compound	case	functional	remark	result
a Si vacancy near the interface of Si3N4 on Si(111)	7.0 Å into the Si from interface 1, at a site bonded to 4 Si	TASK	one site in one model; the same calculation in HSE06 missed its lab check	defect level (0/-1) above EV of silicon 0.72 eV
single Si vacancy in the near-interface region of SiO2 on (111)-oriented Si	4.0 Å deep on the Si side of interface 1, 4 Si bonds at the site	DFT-HSE06	one site in one model; a nearby site is lower; a lower state of another sort isn't counted; this method missed its lab check	defect level (0/-1) above EV of silicon 0.83 eV; CTL (0/-1) depth below the Si CBM 0.29 eV; ε(0/-1) − E_VBM, a-SiO2 4.33 eV; conduction band minimum of amorphous SiO2 minus the (0/-1) charge transition level 3.14 eV
Si dangling bond (backed by two Si and one O) with added O near the interface of HfO2/SiO2 on Si(001)	at a depth of 0.6 Å in Si, measured from interface 1 between its upper (001) face and SiO2	DFT-r2SCAN	one site in one model; a lower structure may be missing; the passivant also bonds to other atoms; the defect moves or rebonds away from this site; the same calculation in HSE06 missed its lab check	defect level (+1/-1) above EV of silicon 0.61 eV
H-decorated N_Si near the (001) Si–HfO2 interface	at a depth of 2.1 Å in Si, measured from interface 1 between its upper (001) face and HfO2	TASK	one site in one model; one charge is only metastable; includes a wider rearrangement of the stack; its depth differs with its charge; the same calculation in HSE06 missed its lab check	defect level (+2/0) above EV of silicon -0.05 eV; defect level (+1/0) above EV of silicon -0.63 eV
Si dangling bond (backed by two N and one O) with the Si replaced by P, near the Si2N2O/Si(001) interface	3.4 Å from interface 2 on the amorphous Si2N2O side	TASK	one site in one model; one charge is only metastable; the same calculation in HSE06 missed its lab check	defect level (+1/0) above EV of silicon -0.68 eV; defect level (0/-1) above EV of silicon 2.16 eV
3H-decorated Si vacancy near the Si4O5N2/Si(001) interface	z = 1.0 Å into Si, with z = 0 at interface 1	DFT-HSE06	one site in one model; one charge is only metastable; this method missed its lab check	defect level (+2/+1) above EV of silicon -0.97 eV
interstitial O near the interface of Hf0.5Zr0.5O2/SiO2 on Si(001)	1.5 Å into the amorphous SiO2 from interface 3, the second interface of SiO2 with Hf0.5Zr0.5O2, bonded to 1 O + 1 Si at charge 0, bonded to 2 Si at charge -2	DFT-HSE06	one site in one model; one charge is only metastable; not converged with the cell's size; this method missed its lab check	defect level (0/-1) above EV of silicon -0.24 eV; CTL (0/-1) depth below the Si CBM 1.37 eV; ε(0/-1) − E_VBM, a-Hf0.5Zr0.5O2 3.04 eV; conduction band minimum of amorphous Hf0.5Zr0.5O2 minus the (0/-1) charge transition level 2.26 eV; ε(0/-1) − E_VBM, a-SiO2 3.59 eV; conduction band minimum of amorphous SiO2 minus the (0/-1) charge transition level 3.88 eV
a Si vacancy near the interface of Al2O3 on Si(001)	3.0 Å into the Si from interface 2, the lower (001) face of Si against Al2O3, at a site bonded to 4 Si	DFT-r2SCAN	one site in one model; one charge is only metastable; includes a wider rearrangement of the stack; not converged with the cell's size; the same calculation in HSE06 missed its lab check	defect level (-2/-3) above EV of silicon 1.05 eV